{"compound": "LaYO3", "space_group": "P3m1", "system": "at 1.5 GPa", "method": "GW (G0W0 from PBE)", "calculated minimum direct band gap [eV]": 6.280}
{"compound": "scandium fluoride (ScF3)", "space_group": "Pm-3m, cubic", "method": "HSE03", "calculated minimum direct band gap [eV]": 8.938}